Simulation summary

At the optPBE-vdW level, Pb5GeSe6 [P-62m] (remark: doubtful: it includes the strain energy of another functional's geometry) shows an energy of mixing from PbSe and GeSe in the P63/mmc structure of 11.89 meV/atom.